According to r2SCAN+rVV10, AlN(10-10), with one NH2 on each top Al and one H on each top N, after adsorbing 8.6 HF per nm² (0.93 nm² surface cell) (remark: a rebuilt layer, which a real surface needn't reach) has a mean Bader charge of added F bonded to 1 Al of -0.89 e and a mean bonded F-Al interatomic distance, added F attached to 1 Al of 1.739 Å.
At the harmonic transition-state theory on rev-vdW-DF2 level, SiF₂I(a) → SiFI(a) + F(a) on the Si-terminated (10-12) face of TaSi₂ (remark: this method missed its lab check on barriers) shows a decadic logarithm of the forward rate coefficient in s⁻¹ at 200 °C of 6.7, a decadic logarithm of the forward rate coefficient in s⁻¹ at 300 °C of 7.7, a decadic logarithm of the forward rate coefficient in s⁻¹ at 400 °C of 8.4 and a log₁₀(k_−1/s⁻¹), reverse step, per site with θ = 1 for each reacting adsorbate, T = 300 °C of 11.6.
At the r2SCAN+rVV10 level, the reaction O-H* + HfCp(NMe2)3 → O-Hf(C5H5)(NMe2)2* + HNMe2 (HfCp(NMe2)3 = (cyclopentadienyl)tris(dimethylamido)hafnium) at a full inhibitor layer of 3-hexyne (bound by hexyne + H* → C6H11*; 2.5 per nm²), less one molecule per cell, on amorphous HfO2 with 6.7 OH per nm² (1.19 nm² cell) (remark: not checked against measurements; a spectator ligand has slipped on or left its metal; one patch of a glass that a learned potential made) shows an energy of the adsorbed products relative to the separated reactants of -0.98 eV.
At the ωB97M-V//r2SCAN+rVV10 level, the reaction Ga* + 3 F* + 3 SiI4(g) → Ga vacancy + GaI3(g) + 3 SiFI3(g) at a top Ga atom (originally bonded to 3 F and 2 O) on surface-fluorinated β-Ga₂O₃(010), 11.6 F nm⁻² (1.37 nm² surface cell) (remark: r2SCAN+rVV10 missed its lab check on which materials etch; the surface is metastable, as it has a lower form) shows a net reaction energy per atom removed of 1.46 eV.